Calculated properties

Task: estimate the DFT (PBEsol) result for Cl1 H1 Mn1 O1 [Cmc21].
Answer: maximum local spin moment 4.222 Bohr magnetons

Task: estimate the DFT (PBEsol) result for Ba8 P1 S15 Te4 [Cm].
Answer: maximum local spin moment 0.291 Bohr magnetons

Task: estimate the r2SCAN+rVV10 result for the (0001) facet of Co1 Mg1 O3 [R-3] (film thickness 9.0 Å).
Answer: maximum local spin moment 0.686 Bohr magnetons

Q: What does MS-B86bl give for F6 Hf1 Mn1 [R-3]?
A: The maximum local spin moment is 4.648 Bohr magnetons.

Task: estimate the r2SCAN+D3(BJ) result for a neutral W_Y center in lithium yttrium double tungstate [P2/c] (48-atom simulation cell) (remark: doubtful: differences from other cells or methods may come from unequal k-meshes, smearings or other settings).
Answer: maximum local spin moment 1.356 Bohr magnetons

Task: estimate the HSE06 hybrid DFT result for the (110) facet of H6 K2 Mn1 [Fm-3m] (film thickness 5.7 Å).
Answer: maximum local spin moment 2.666 Bohr magnetons

Task: estimate the vdW-DF-C09 result for the (10-10) facet of Ag1 Cu1 F6 [R-3] (film thickness 4.5 Å).
Answer: maximum local spin moment 0.000 Bohr magnetons

Q: What does vdW-DF-cx give for a (010) slab of Ba1 Fe1 O5 Sr2 (roughly 12 angstroms thick, using the ordered phase's crystallographic axes, outermost oxygen atoms replaced by selenium)?
A: The maximum local spin moment is 3.381 Bohr magnetons.

Q: What does DFT (PBEsol) give for Ga4 Mn1 O8 Zn1 [F-43m]?
A: The maximum local spin moment is 4.357 Bohr magnetons and the energy relative to the composition-weighted average of ZnGa2O4 and MnGa2O4 in their Fd-3m forms is 0.276 meV/atom.

Task: estimate the PBEsol+D3(BJ) result for Bi12 I1 S23 [Cm].
Answer: maximum local spin moment 0.502 Bohr magnetons

Task: estimate the r2SCAN meta-GGA result for the (100) surface of SrCrMn2F8 [Cmmm] (3.5 Å film) (remark: not the ground state).
Answer: maximum local spin moment 4.337 Bohr magnetons

Q: What does r2SCAN meta-GGA give for a N_O center in Cu6 Mo1 O8 [Pm-3] (1/16 substitution)?
A: The maximum local spin moment is 1.357 Bohr magnetons.